DFT results

[PBEsol at r2SCAN's lattice] diamond cubic Si (space group Fd-3m), Pt on Si's site next to interstitial C, charge +1, Cs symmetry: mean distance from C to 3 Si neighbours (for the defect's C, 64-site cell, one k-point) = 1.827 Å
[RPBE at r2SCAN's lattice] sinoite (disilicon dinitride oxide), C dopant on a N site, defect charge 0, C1 point symmetry: mean distance from C to 3 Si neighbours (for the defect's C) = 1.810 Å
[PBEsol at r2SCAN's lattice] alpha-quartz silica (space group P3_221), C dopant on an O site, defect charge -2, C1 point symmetry: mean distance from C to 3 Si neighbours (for the defect's C) = 1.766 Å